Relaxed structures from a DFT study of Cu(hfac) adsorbed on Al/Cu-terminated θ-CuAl2(101)

They can include metastable forms and reference structures, such as a clean host or a free molecule. Learned potentials proposed many of the starting structures, and made any amorphous part.

A slab (Al64C5Cu33F6HO2), relaxed in rev-vdW-DF2 with the first 40 atoms held:
111
Lattice="14.366 0 0 -5.9777 13.0633 0 0 0 25" pbc="T T F"
Al 4.841 0.175 6
Al 9.481 1.808 6
Al -0.245 3.441 6
Al 4.395 5.074 6
Al 9.035 6.707 6
Al -0.691 8.339 6
Al 3.949 9.972 6
Al 8.589 11.605 6
Cu 0.677 1.055 6.348
Cu 5.317 2.688 6.348
Cu 9.958 4.321 6.348
Cu 0.232 5.954 6.348
Cu 4.872 7.587 6.348
Cu 9.512 9.22 6.348
Cu -0.214 10.852 6.348
Cu 4.426 12.485 6.348
Al 12.49 0.901 6.696
Al 2.764 2.534 6.696
Al 7.404 4.167 6.696
Al -2.322 5.8 6.696
Al 2.318 7.433 6.696
Al 6.958 9.066 6.696
Al -2.768 10.699 6.696
Al 1.872 12.332 6.696
Al 7.045 1.556 7.896
Al 11.685 3.189 7.896
Al 1.959 4.822 7.896
Al 6.599 6.455 7.896
Al -3.127 8.088 7.896
Al 1.513 9.721 7.896
Al 6.153 11.353 7.896
Al -3.573 12.986 7.896
Cu 4.492 1.402 8.244
Cu 9.132 3.035 8.244
Cu -0.594 4.668 8.244
Cu 4.046 6.301 8.244
Cu 8.686 7.934 8.244
Cu -1.04 9.567 8.244
Cu 3.6 11.2 8.244
Cu 8.24 12.833 8.244
Al 10.011 0.654 8.584
Al 0.329 2.28 8.595
Al 4.898 3.924 8.616
Al 9.601 5.538 8.573
Al -0.09 7.178 8.615
Al 4.487 8.807 8.589
Al 9.142 10.443 8.591
Al -0.577 12.068 8.593
Al 12.455 0.853 9.735
Al 7.371 4.133 9.741
Al -2.336 5.753 9.737
Al 6.905 9.025 9.743
Al 2.751 2.481 9.832
Al -2.78 10.631 9.752
Al 1.854 12.3 9.762
Al 2.334 7.348 9.853
Cu 3.644 0.077 10.126
Cu 8.228 1.75 10.143
Cu -1.45 3.365 10.145
Cu 7.859 6.629 10.11
Cu -1.885 8.254 10.129
Cu 2.744 9.905 10.142
Cu 7.38 11.529 10.13
Cu 3.205 4.982 10.385
Al 10.339 3.166 10.501
Al 5.322 6.379 10.461
Al 9.944 8.053 10.49
Al 0.194 9.728 10.485
Al 4.818 11.368 10.517
Al -4.871 12.868 10.463
Al 5.607 1.691 10.643
Al 0.664 4.799 10.569
Al 0.181 2.087 11.578
Al 9.556 5.489 11.644
Al -0.182 7.144 11.644
Al 9.926 0.607 11.675
Al 4.445 8.839 11.678
Al 9.062 10.341 11.688
Al -0.659 12.043 11.657
Cu 7.399 0.386 12.024
Cu 12.024 1.99 12.006
Cu 7.079 5.3 12.041
Cu -2.713 6.872 12.02
Cu 1.878 8.599 12.023
Cu 6.544 10.219 12.025
Cu -3.178 11.686 12.023
Cu 2.234 3.425 12.115
Al 4.866 3.981 12.145
Al 2.719 1.044 12.34
Al 7.485 2.907 12.325
Al 12.057 4.492 12.317
Al 7.351 7.902 12.272
Al 6.544 12.7 12.348
Al -2.711 9.343 12.356
Al 1.891 11.072 12.36
Al 2.382 6.44 12.885
Cu 5.291 6.857 12.856
O 3.842 5.955 13.863
C 4.065 4.541 14.034
O 1.197 5.627 14.009
C 2.783 3.826 14.33
C 1.546 4.424 14.436
H 2.888 2.843 14.79
F -0.784 3.959 14.758
F 6.133 5.083 15.125
C 0.462 3.721 15.246
C 4.994 4.355 15.23
F 0.63 2.378 15.291
F 5.352 3.044 15.343
F 4.42 4.71 16.411
F 0.475 4.179 16.52

A slab (Al64C5Cu33F6HO2), relaxed in rev-vdW-DF2 with the first 40 atoms held:
111
Lattice="14.366 0 0 -5.9777 13.0633 0 0 0 25" pbc="T T F"
Al 4.841 0.175 6
Al 9.481 1.808 6
Al -0.245 3.441 6
Al 4.395 5.074 6
Al 9.035 6.707 6
Al -0.691 8.339 6
Al 3.949 9.972 6
Al 8.589 11.605 6
Cu 0.677 1.055 6.348
Cu 5.317 2.688 6.348
Cu 9.958 4.321 6.348
Cu 0.232 5.954 6.348
Cu 4.872 7.587 6.348
Cu 9.512 9.22 6.348
Cu -0.214 10.852 6.348
Cu 4.426 12.485 6.348
Al 12.49 0.901 6.696
Al 2.764 2.534 6.696
Al 7.404 4.167 6.696
Al -2.322 5.8 6.696
Al 2.318 7.433 6.696
Al 6.958 9.066 6.696
Al -2.768 10.699 6.696
Al 1.872 12.332 6.696
Al 7.045 1.556 7.896
Al 11.685 3.189 7.896
Al 1.959 4.822 7.896
Al 6.599 6.455 7.896
Al -3.127 8.088 7.896
Al 1.513 9.721 7.896
Al 6.153 11.353 7.896
Al -3.573 12.986 7.896
Cu 4.492 1.402 8.244
Cu 9.132 3.035 8.244
Cu -0.594 4.668 8.244
Cu 4.046 6.301 8.244
Cu 8.686 7.934 8.244
Cu -1.04 9.567 8.244
Cu 3.6 11.2 8.244
Cu 8.24 12.833 8.244
Al 10.038 0.64 8.623
Al 0.325 2.287 8.592
Al 4.948 3.913 8.6
Al 9.58 5.548 8.6
Al -0.107 7.168 8.575
Al 4.545 8.802 8.634
Al 9.093 10.451 8.605
Al -0.593 12.083 8.587
Al 12.482 0.89 9.724
Al -2.327 5.756 9.742
Al -2.811 10.657 9.731
Al 2.739 2.449 9.817
Al 7.379 4.15 9.785
Al 2.312 7.377 9.767
Al 1.849 12.277 9.767
Al 6.953 9.065 9.919
Cu 8.242 1.748 10.142
Cu -1.437 3.376 10.136
Cu 3.177 4.973 10.144
Cu -1.856 8.245 10.105
Cu 3.632 0.084 10.186
Cu 7.838 6.674 10.17
Cu 2.747 9.893 10.162
Cu 7.398 11.542 10.278
Al -4.858 12.976 10.389
Al 5.699 1.542 10.527
Al 10.32 3.262 10.481
Al 0.639 4.774 10.535
Al 5.287 6.419 10.5
Al 9.975 8.09 10.453
Al 0.2 9.695 10.504
Al 4.813 11.357 10.517
Al 9.922 0.662 11.647
Al 4.888 3.882 11.668
Al 9.515 5.553 11.702
Al -0.186 7.109 11.664
Al 4.468 8.689 11.653
Al -0.681 11.995 11.683
Al 0.157 2.21 11.786
Al 9.094 10.242 11.831
Cu 7.406 0.35 12.03
Cu 11.966 2.104 11.974
Cu -2.711 6.907 12.002
Cu 1.912 8.507 12.038
Cu 2.341 3.595 12.053
Cu 6.996 5.296 12.072
Cu -3.206 11.725 12.091
Cu 6.35 10.245 12.21
Al 7.404 2.878 12.348
Al 12.059 4.543 12.349
Al -2.467 9.424 12.267
Al 6.458 12.841 12.323
Al 2.684 1.178 12.422
Al 2.369 6.12 12.352
Al 7.163 7.793 12.425
Al 1.852 11.017 12.365
Cu -5.338 12.795 12.777
O 8.586 8.885 13.224
O 7.265 12.446 13.885
C 6.774 11.062 14.086
F 4.548 11.962 14.295
C 8.518 9.31 14.53
C 7.747 10.319 14.947
C 5.499 11.192 14.919
F -3.634 8.68 15.144
F 4.936 9.979 15.15
F 9.15 7.186 15.33
C 9.414 8.515 15.451
H 7.814 10.61 15.999
F 5.694 11.774 16.133
F 9.256 8.854 16.744

A slab (Al64C5Cu33F6HO2, net moment 0.6 μB), relaxed in rev-vdW-DF2 with the first 40 atoms held:
111
Lattice="14.366 0 0 -5.9777 13.0633 0 0 0 25" pbc="T T F"
Al 4.841 0.175 6
Al 9.481 1.808 6
Al -0.245 3.441 6
Al 4.395 5.074 6
Al 9.035 6.707 6
Al -0.691 8.339 6
Al 3.949 9.972 6
Al 8.589 11.605 6
Cu 0.677 1.055 6.348
Cu 5.317 2.688 6.348
Cu 9.958 4.321 6.348
Cu 0.232 5.954 6.348
Cu 4.872 7.587 6.348
Cu 9.512 9.22 6.348
Cu -0.214 10.852 6.348
Cu 4.426 12.485 6.348
Al 12.49 0.901 6.696
Al 2.764 2.534 6.696
Al 7.404 4.167 6.696
Al -2.322 5.8 6.696
Al 2.318 7.433 6.696
Al 6.958 9.066 6.696
Al -2.768 10.699 6.696
Al 1.872 12.332 6.696
Al 7.045 1.556 7.896
Al 11.685 3.189 7.896
Al 1.959 4.822 7.896
Al 6.599 6.455 7.896
Al -3.127 8.088 7.896
Al 1.513 9.721 7.896
Al 6.153 11.353 7.896
Al -3.573 12.986 7.896
Cu 4.492 1.402 8.244
Cu 9.132 3.035 8.244
Cu -0.594 4.668 8.244
Cu 4.046 6.301 8.244
Cu 8.686 7.934 8.244
Cu -1.04 9.567 8.244
Cu 3.6 11.2 8.244
Cu 8.24 12.833 8.244
Al 10.03 0.643 8.588
Al 0.299 2.281 8.581
Al 4.927 3.924 8.615
Al 9.589 5.542 8.582
Al -0.127 7.17 8.607
Al 4.503 8.82 8.584
Al 9.142 10.44 8.591
Al -0.576 12.075 8.592
Al 2.747 2.473 9.723
Al 12.465 0.85 9.762
Al 7.383 4.122 9.78
Al -2.345 5.749 9.753
Al 2.304 7.399 9.761
Al 6.931 9.008 9.786
Al -2.786 10.654 9.758
Al 1.864 12.272 9.773
Cu 8.27 1.728 10.148
Cu -1.905 8.268 10.139
Cu 7.382 11.524 10.142
Cu 3.642 0.096 10.151
Cu -1.452 3.364 10.152
Cu 7.861 6.629 10.152
Cu 2.754 9.881 10.164
Cu 3.189 5.06 10.268
Al 5.364 6.473 10.333
Al 5.714 1.54 10.536
Al 10.358 3.167 10.513
Al 0.636 4.817 10.509
Al 9.921 8.067 10.508
Al 0.203 9.698 10.484
Al 4.83 11.334 10.521
Al -4.888 12.932 10.502
Al 0.223 2.182 11.631
Al -0.228 7.137 11.62
Al 9.966 0.59 11.657
Al 4.902 3.877 11.689
Al 9.53 5.481 11.664
Al 4.433 8.794 11.715
Al 9.077 10.377 11.663
Al -0.651 12.008 11.657
Cu 2.343 3.534 11.945
Cu 7.439 0.332 12.033
Cu 12.066 1.989 12.032
Cu -2.744 6.883 12.025
Cu 1.88 8.464 12.02
Cu 6.554 10.168 12.037
Cu -3.178 11.763 12.033
Cu 7.027 5.249 12.076
Al -2.742 9.384 12.348
Al 2.748 1.182 12.358
Al 7.434 2.844 12.356
Al 12.058 4.5 12.353
Al 7.025 7.778 12.366
Al 1.87 10.989 12.36
Al 6.526 12.668 12.355
Cu 4.916 6.47 12.659
Al 2.072 6.069 12.757
O 0.931 5.239 13.949
O 3.46 6.128 14.037
C 1.13 4.961 15.212
F -0.263 3.047 15.293
C 3.419 5.77 15.319
F 5.702 5.204 15.594
F -1.189 4.979 15.715
C -0.044 4.264 15.867
C 2.306 5.212 15.921
F 5.133 7.286 15.924
C 4.706 6.005 16.07
H 2.355 4.951 16.974
F 0.146 4.063 17.189
F 4.579 5.755 17.389

A slab (Al64C5Cu33F6HO2, net moment 0.5 μB), relaxed in rev-vdW-DF2 with the first 40 atoms held:
111
Lattice="14.366 0 0 -5.9777 13.0633 0 0 0 25" pbc="T T F"
Al 4.841 0.175 6
Al 9.481 1.808 6
Al -0.245 3.441 6
Al 4.395 5.074 6
Al 9.035 6.707 6
Al -0.691 8.339 6
Al 3.949 9.972 6
Al 8.589 11.605 6
Cu 0.677 1.055 6.348
Cu 5.317 2.688 6.348
Cu 9.958 4.321 6.348
Cu 0.232 5.954 6.348
Cu 4.872 7.587 6.348
Cu 9.512 9.22 6.348
Cu -0.214 10.852 6.348
Cu 4.426 12.485 6.348
Al 12.49 0.901 6.696
Al 2.764 2.534 6.696
Al 7.404 4.167 6.696
Al -2.322 5.8 6.696
Al 2.318 7.433 6.696
Al 6.958 9.066 6.696
Al -2.768 10.699 6.696
Al 1.872 12.332 6.696
Al 7.045 1.556 7.896
Al 11.685 3.189 7.896
Al 1.959 4.822 7.896
Al 6.599 6.455 7.896
Al -3.127 8.088 7.896
Al 1.513 9.721 7.896
Al 6.153 11.353 7.896
Al -3.573 12.986 7.896
Cu 4.492 1.402 8.244
Cu 9.132 3.035 8.244
Cu -0.594 4.668 8.244
Cu 4.046 6.301 8.244
Cu 8.686 7.934 8.244
Cu -1.04 9.567 8.244
Cu 3.6 11.2 8.244
Cu 8.24 12.833 8.244
Al 10.035 0.643 8.582
Al 0.319 2.271 8.607
Al 4.949 3.922 8.584
Al 9.588 5.541 8.591
Al -0.13 7.176 8.592
Al 4.498 8.807 8.588
Al 9.133 10.445 8.581
Al -0.605 12.088 8.615
Al -2.785 10.638 9.723
Al 12.466 0.851 9.753
Al 2.75 2.5 9.762
Al 7.377 4.109 9.786
Al -2.34 5.755 9.758
Al 2.31 7.374 9.772
Al 6.933 9.015 9.762
Al 1.851 12.287 9.781
Cu -1.46 3.37 10.138
Cu 7.828 6.625 10.142
Cu 2.738 9.893 10.148
Cu 8.306 1.73 10.153
Cu 3.2 4.982 10.164
Cu -1.89 8.26 10.15
Cu 7.382 11.529 10.152
Cu 3.635 0.161 10.267
Al 5.809 1.574 10.334
Al 10.366 3.169 10.508
Al 0.648 4.801 10.483
Al 5.276 6.436 10.521
Al 9.923 8.034 10.502
Al 0.183 9.704 10.536
Al 4.826 11.331 10.513
Al -4.897 12.982 10.509
Al 0.216 2.24 11.619
Al 9.056 10.347 11.633
Al 9.975 0.582 11.664
Al 4.878 3.896 11.716
Al 9.523 5.479 11.663
Al -0.205 7.109 11.658
Al 4.434 8.754 11.656
Al -0.631 12.041 11.689
Cu -3.191 11.7 11.945
Cu 12.066 1.985 12.024
Cu 2.325 3.566 12.019
Cu 7 5.27 12.037
Cu -2.733 6.865 12.033
Cu 1.907 8.496 12.033
Cu 6.534 10.153 12.033
Cu 7.471 0.35 12.077
Al 12.069 4.486 12.348
Al 7.47 2.879 12.367
Al 2.316 6.09 12.36
Al 6.972 7.769 12.355
Al -2.783 9.348 12.357
Al 1.901 11.008 12.356
Al 6.524 12.664 12.353
Cu 5.362 1.572 12.661
Al 2.511 1.167 12.752
O 1.359 0.366 13.954
O 3.9 1.221 14.031
C 1.546 0.126 15.227
C 3.844 0.913 15.325
F 8.513 11.299 15.345
F 6.122 0.347 15.624
F 13.593 0.189 15.724
C 2.718 0.391 15.938
F 5.559 2.438 15.905
C -5.617 12.524 15.894
C 5.127 1.161 16.078
H 2.756 0.166 17
F -5.434 12.349 17.22
F 4.992 0.942 17.402

A slab (Al64C5Cu33F6HO2), relaxed in rev-vdW-DF2 with the first 40 atoms held:
111
Lattice="14.366 0 0 -5.9777 13.0633 0 0 0 25" pbc="T T F"
Al 4.841 0.175 6
Al 9.481 1.808 6
Al -0.245 3.441 6
Al 4.395 5.074 6
Al 9.035 6.707 6
Al -0.691 8.339 6
Al 3.949 9.972 6
Al 8.589 11.605 6
Cu 0.677 1.055 6.348
Cu 5.317 2.688 6.348
Cu 9.958 4.321 6.348
Cu 0.232 5.954 6.348
Cu 4.872 7.587 6.348
Cu 9.512 9.22 6.348
Cu -0.214 10.852 6.348
Cu 4.426 12.485 6.348
Al 12.49 0.901 6.696
Al 2.764 2.534 6.696
Al 7.404 4.167 6.696
Al -2.322 5.8 6.696
Al 2.318 7.433 6.696
Al 6.958 9.066 6.696
Al -2.768 10.699 6.696
Al 1.872 12.332 6.696
Al 7.045 1.556 7.896
Al 11.685 3.189 7.896
Al 1.959 4.822 7.896
Al 6.599 6.455 7.896
Al -3.127 8.088 7.896
Al 1.513 9.721 7.896
Al 6.153 11.353 7.896
Al -3.573 12.986 7.896
Cu 4.492 1.402 8.244
Cu 9.132 3.035 8.244
Cu -0.594 4.668 8.244
Cu 4.046 6.301 8.244
Cu 8.686 7.934 8.244
Cu -1.04 9.567 8.244
Cu 3.6 11.2 8.244
Cu 8.24 12.833 8.244
Al 10.034 0.633 8.619
Al 0.32 2.29 8.586
Al 4.92 3.904 8.586
Al 9.58 5.542 8.599
Al -0.132 7.175 8.581
Al 4.523 8.796 8.613
Al 9.133 10.458 8.588
Al -0.586 12.078 8.589
Al 12.48 0.91 9.719
Al 7.375 4.092 9.719
Al -2.33 5.759 9.75
Al 2.733 2.459 9.809
Al 2.296 7.373 9.774
Al 6.955 9.07 9.788
Al -2.792 10.665 9.763
Al 1.848 12.273 9.76
Cu 8.265 1.724 10.142
Cu -1.436 3.375 10.148
Cu 3.167 4.979 10.148
Cu -1.892 8.263 10.13
Cu 3.645 0.099 10.165
Cu 7.827 6.646 10.179
Cu 2.743 9.895 10.152
Cu 7.382 11.587 10.182
Al -4.848 13.011 10.388
Al 5.723 1.514 10.506
Al 10.342 3.212 10.477
Al 0.627 4.788 10.527
Al 5.254 6.386 10.517
Al 9.914 8.09 10.54
Al 0.192 9.691 10.511
Al 4.829 11.355 10.517
Al 4.458 8.74 11.598
Al 9.132 10.422 11.625
Al 9.936 0.628 11.684
Al 4.848 3.815 11.658
Al 9.516 5.507 11.663
Al -0.206 7.122 11.661
Al -0.653 12.001 11.669
Al 0.171 2.227 11.797
Cu 6.964 5.174 11.943
Cu 7.426 0.332 12.034
Cu 11.99 2.069 11.997
Cu 2.321 3.612 12.05
Cu -2.73 6.897 12.015
Cu 1.91 8.508 12.034
Cu 6.536 10.169 12.025
Cu -3.148 11.786 12.088
Al 7.011 7.767 12.306
Al -2.638 9.411 12.329
Al 6.484 12.793 12.315
Al 2.744 1.222 12.413
Al 7.395 2.821 12.352
Al 12.043 4.524 12.353
Al 2.304 6.114 12.368
Al 1.877 11.01 12.364
Cu -5.274 12.9 12.794
O 7.377 12.258 13.788
O 7.716 7.821 13.926
C 7.052 10.831 13.911
F 4.793 11.525 14.355
C 8.19 10.114 14.545
C 8.391 8.772 14.571
C 5.839 10.773 14.84
F 10.162 7.199 14.857
F 5.378 9.508 14.992
H 8.857 10.733 15.152
C 9.459 8.183 15.48
F -4.013 9.106 15.909
F 6.096 11.257 16.08
F 8.894 7.621 16.578
